At the r2SCAN+D3(BJ) level, SeO2 [Pmc21] shows a 50th-percentile optical transition energy of 7.241 eV.

At the DFT-r2SCAN level, SrPbGe2O6 [Fm-3m] (-1.5% axial strain in the [111] direction) shows a strain energy per atom of 3.229 meV per atom and a stress along the uniaxial loading direction (positive for tension) of -5.846 GPa.

According to DFT-HSE06, CoRu2Sb [Fm-3m] (ε_biax = +1% in the (111) plane) has a magnetic moment of 0.56 Bohr magnetons per atom.

According to rVV10, C6Cl2As2S4 [P21/c] has a V/N of 20.5 A^3/atom.